Compound & Symmetry & Case & Theory & Remark & Result \\
\hline
amorphous oxide with a metal composition of In:Ga:Zn = 3:2:1 & - & Zn atom (with a share of the trapped electrons; neighbours O at 1.91, 2.01 and 2.17 Å; nearest metal Ga at 2.39 Å; 1.48 Å from the defect) at an O vacancy with one H 3.5 Å away (charge -1; as H on metal; the missing O was bonded to 1 Ga and 3 Zn; the metals nearest to the vacant site are Zn at 1.5 Å, Ga at 1.7 Å, Zn at 2.0 Å, In at 3.3 Å and Ga at 3.5 Å) & HSE06 ΔSCF on r2SCAN geometries & not checked against measurements; a learned potential made the glass; metals trap two of the electrons, and in HSE06 such forms are almost never as stable as charge +1; without the cell's charged background, about 0.2 eV higher per unit of positive charge & Zn 2p XPS binding energy shift vs. the mean over Zn atoms in the defect-free film 0.07 eV \\
hexagonal La$_2$O$_3$ & - & $\mathrm{Ni_{La}}$ center, charge -2, spin 1/2, about C1 symmetry, nucleus: La with 7 O at 2.37 to 2.74 Å and 1 Ni at 3.00 Å, 3.0 Å from the atom with the most spin & PBEsol on HSE06 geometries & hardly checked against measurements for such a metal; the isotropic part lacks core polarization & ¹³⁹La Fermi contact hyperfine coupling -5.07 MHz; anisotropic HF constant b of ¹³⁹La (defined by A∥ = a + 2b) -0.56 MHz \\
glassy GeO$_2$ & - & reaction Ge-O + CH3OH → Ge-OCH3 + H-O of one molecule with one Ge-O bond, for the bond with the lowest-energy transition state found & r2SCAN on r2SCAN+rVV10 geometries & barely checked against measurements; a learned potential made the glass; probably about 0.2 eV too low, to judge by coupled cluster on molecules; the attacked bond doesn't fully break & reaction barrier measured from the molecule's most stable state beside the bond 0.54 eV \\
β-Si$_3$N$_4$(0001) terminated with 6.0 NH$_2$ and 6.0 NH groups per nm² & - & reaction N-H* + N-InMe2* → (N)2InMe* + CH4 (later ligand exchange; following N-H* + InMe3 → N-InMe2* + CH4; the grafted In is bonded to one N and two NH2 of the surface), simulation cell of area 1.50 nm² & transition-state theory on HSE06-D3(BJ)//r2SCAN+rVV10 & r2SCAN+rVV10 missed its lab check on barriers & log₁₀[k(100 °C)/s⁻¹] for the barrier-crossing step -3.8; log₁₀[k(200 °C)/s⁻¹] for the barrier-crossing step -0.3; log₁₀[k(300 °C)/s⁻¹] for the barrier-crossing step 2.0; log₁₀[k(400 °C)/s⁻¹] for the barrier-crossing step 3.6 \\
unsupported ultrathin film of rutile-phase TiO$_2$ (P42/mnm) consisting of 6 cation planes parallel to (110) & - & bare 2×1 supercell of 38 Å² with 2 Al substituting for Ti and 1 O vacancy, dopants in cation layer 2 from the surface & r2SCAN+rVV10 & this method missed its lab check & energy change on moving Al from the slab center to the given site (negative if downhill) 0.032 eV per Al \\
amorphous InGaZnO$_4$ generated with a cooling rate of 3 K/ps & - & O atom (bonded to 1 In, 1 Ga and 2 Zn; 3.68 Å from the defect) at an O vacancy holding one H (charge -1; as H on metal; the missing O was bonded to 1 In, 1 Ga and 2 Zn; nearest metals Zn at 1.3 Å, Ga at 1.9 Å, Zn at 1.9 Å, In at 2.6 Å and Ga at 3.2 Å) & HSE06 on r2SCAN geometries & such values missed their lab check; a learned potential made the glass; it may ionize in a larger cell; metals trap two of the electrons, and in HSE06 such forms are almost never as stable as charge +1 & NQCC C_Q for ¹⁷O -4.04 MHz \\
H-capped Ge(111) (every first-layer Ge bearing a single H) & - & ordered monolayer of the alkyne C12H5F17 (Ge-H* + R-C≡CH → Ge-CH=CHR*, R = 1H,1H,2H,2H-perfluorodecyl), 1-molecule cell, 2.41 molecules/nm² & optB88-vdW on rev-vdW-DF2 geometries & this kind of calculation missed its lab check; such changes were mostly too negative & coating-induced vacuum level shift without band bending 0.64 eV \\
amorphous Ga-Zn oxide (Ga:Zn = 1:2) & - & Zn atom (bonded to 4 O at 1.94 to 2.05 Å), defect-free, quenched sample 7 & r2SCAN with semicore states & such values missed their lab check; a learned potential made the glass & ⁶⁷Zn C_Q -18.6 MHz \\
wurtzite GaN & P63mc & S on N's site next to a vacancy of Ga, charge +1, spin 3/2, about C3v symmetry, nucleus: Ga with 4 N at 1.93 to 1.94 Å, 1.94 Å from the atom with the most spin, mean of 3 alike & r2SCAN on HSE06 geometries & the ground state is unsure; the isotropic part lacks core polarization; in a test radical the isotropic part was over 25% off the all-electron value & Fermi contact term for ⁶⁹Ga -35.0 MHz; dipolar hyperfine coupling T(⁶⁹Ga) (A∥ = A$_{iso}$ + 2T) 1.27 MHz \\
WC & P-6m2 & $\mathrm{S_{i}}$ center, alternative low-energy site, S kicks out a host C atom and occupies its site, coordinated by 6 W and 9 C, 0.05 Å from the nearest ideal C position, with host C displaced off-lattice & r²SCAN & - & Bader charge on S -1.06 e; S Bader volume 12.8 Å3 \\
zinc-blende InP & F-43m & Be on In's site next to O on P's site, charge +2, Cs symmetry, local vibrational mode: the 5th highest of 8 found about its light atoms & r²SCAN & - & fractional contribution of a nearby indium atom to the kinetic energy of the mode (lesser of 2 such contributions) 0.02 \\
C & Fd-3m & $\mathrm{C_{i}}$–$\mathrm{Al_{C}}$ center, ground-state structure at each charge state q & DD-r2SCAN & - & algebraically smallest eigenvalue of P$_{ij}$, the elastic dipole tensor, in the -2 charge state with E$_F$ at the valence-band edge (positive if the crystal expands) 34.8 eV; intermediate principal value of the elastic dipole tensor (positive = expansive) for charge state -2, Fermi level at the VBM 47.3 eV; most positive principal value of the elastic dipole tensor for charge state -2, Fermi level pinned at the VBM (positive for an expansive defect) 99.6 eV \\
aqueous conversion of [Ce(NO2)(H2O)7]²⁺ (distorted capped square antiprismatic, doublet, ligand bound by 2 O) to [Ce(NO2)(H2O)8]²⁺ (tricapped trigonal prismatic, doublet, ligand bound by 1 N) & - & balanced by liquid water; ligand, in any protonation state: nitrite & LC-ωPBE-D3(BJ)/SMD//B3LYP-D4 with no outer waters & not checked against measurements & standard Gibbs energy difference (products − reactants) at 25 °C 26.6 kJ/mol \\
Pt(MeCp)Me3 adsorbed on bare θ-TaN(0001), ending in Ta & - & molecular adsorbate, areal density 1.12 nm⁻² & r2SCAN+rVV10 & this method missed its lab check; partly dissociated, with a bond stretched by over 18%; the surface is metastable, as it has a lower form; at best metastable, as a reacted form is lower in r2SCAN+rVV10 & adsorption energy E$_{ads}$ (negative = exothermic) -6.46 eV \\
substitutional C on an O site near the amorphous HfO$_2$/amorphous InGaZn$_4$O$_7$ interface & - & distance from interface 1 into the amorphous HfO$_2$: 0.2 Å & r²SCAN & one site in one model; one charge is only metastable; includes a wider rearrangement of the stack; an unsure charge correction; its depth differs with its charge; the same calculation in HSE06 missed its lab check & E(+6/+5) − E$_V$, with E$_V$ of amorphous InGaZn$_4$O$_7$ 2.15 eV; E(+6/+4) − E$_V$, with E$_V$ of amorphous InGaZn$_4$O$_7$ 1.35 eV \\
amorphous oxide with a metal composition of In:Ga:Zn = 1:3:2 & - & Zn atom (bonded to 5 O; 3.90 Å from the defect) at an O vacancy (charge 0; the missing O was bonded to 1 In and 2 Ga; nearest metals Ga at 1.8 Å, In at 1.8 Å, Ga at 2.8 Å, Ga at 3.3 Å and Zn at 3.3 Å) & HSE06 on r2SCAN geometries & such values missed their lab check; a learned potential made the glass & ⁶⁷Zn C_Q 8.1 MHz \\
the gas-phase ligand exchange Sc(C2H5)2Cl + Zn(C2H5)2 → Sc(C2H5)3 + Zn(C2H5)Cl & - & - & ωB97X-D3(BJ) & - & r_Sc–C (new bond in product 1) 2.17 Å; Mayer's bond order for the new scandium-carbon bond in the first-listed product 0.93; Hirshfeld charge q(Sc) in the first product 0.51 e; length of the newly formed Zn–Cl bond in the second product 2.11 Å; Mayer bond order of the second product's new zinc–chlorine bond 1.02; partial atomic charge of zinc in the second product (Hirshfeld method) 0.50 e \\
charge-compensated La/Y co-doped polar orthorhombic HfO$_2$ (Pca2_1) with La on 3.12% and Y on 3.12% of cation sites and vacancies on 1.56% of O sites & - & unstressed, one Hf$_{30}$LaYO$_{63}$ SQS, uniform polarization inversion, polar → tetragonal → reversed polar & LDA & the same calculation in r2SCAN+rVV10 missed its lab check; the tetragonal structure is distorted; real films switch at far lower fields & intrinsic E$_c$ from the steepest slope of the path (forward) 17.4 MV/cm; intrinsic E$_c$ from the steepest slope of the path (backward) 12.8 MV/cm \\
Si vacancy near the interface of HfO$_2$/SiO$_2$ on Si (110) & - & 2.7 Å into the Si from interface 4, the lower (110) face of Si against SiO2, at a site bonded to 4 Si & TASK & one site in one model; a nearby site is lower; a lower state of another sort isn't counted; the same calculation in HSE06 missed its lab check & energy of the 0/-1 charge transition level above the valence-band maximum of silicon 0.50 eV \\
gas-phase dissociation TeMe(NHtBu)⁻ → Te(NHtBu)⁻ + CH3 & - & - & ωB97M-V//ωB97X-D3(BJ) & not checked against measurements & dissociation energy at 0 K 0.61 eV \\
reaction MoOF$_4$(g) + Si$_2$Cl$_6$(g) → MoO(SiCl$_3$)F$_3$(g) + SiCl$_3$F(g) & - & - & PW6B95-D3(BJ)//ωB97X-D3(BJ) & not checked against measurements & enthalpy of reaction at 298 K -47.9 kJ/mol \\
As_Si substitutional defect near the interface of HfO$_2$/SiO$_2$-capped Si$_{0.75}$Ge$_{0.25}$(001) strained to Si & - & 3.1 Å into the Si$_{0.75}$Ge$_{0.25}$ from interface 1, its upper (001) face against SiO$_2$ & HSE & one site in one model; shallow levels aren't counted & equilibrium defect charge state across the full band gap of Si$_{0.75}$Ge$_{0.25}$ 1 e \\
rearranged form of α-cristobalite SiO2(101) with NH2 & - & recoil ejection of Si(NH2) from the surface, 25.7 eV center-of-mass recoil of Si(NH$_2$) along the outward normal, with its Si atom 2.35 Å below the highest atom and 3 Si-O bonds to the substrate, cell area 1.63 nm², T = 0 K, one trajectory & r2SCAN molecular dynamics & - & Δr$_{max}$ of the slab atoms as the ejected Si(NH$_2$) comes clear 0.92 Å \\
Si & - & $\mathrm{Zn_{Si}}$–$\mathrm{Te_{Si}}$ center, ground-state structure at each charge state q & HSE & - & thermodynamic transition level ε(+1/0) relative to the valence band maximum at a hydrostatic volumetric strain of -1.5% 0.015 eV; thermodynamic transition level ε(+1/0) relative to the valence band maximum at a hydrostatic volumetric strain of +1.5% 0.034 eV; ε(+1/0) − E$_{VBM}$ for the lowest-energy orientation under [110] uniaxial stress at +1% strain 0.016 eV \\